DFT-r2SCAN gives Hg at the fcc Al Σ5 (210)[001] symmetric tilt GB (substituting for Al 1.3 Å from the boundary plane, one solute atom per 0.89 nm²) (remark: this method missed its lab check) a ΔE_seg (bulk Al substitutional reference, negative = exothermic segregation) of -0.53 eV.